DFT results

| formula | space group | case | method | volume [Å³ per atom] |
|---|---|---|---|---|
| ordered TiS0.5Se1.5 | P-3m1, #164 | P-3m1 ordering, 25% unlike pairs | PBE+D3(BJ) | 19.9 |
| hafnium tungsten oxide (HfWO4) | P4/mmm, #123 | - | SevenNet-l3i5 (machine-learned potential) | 11.0 |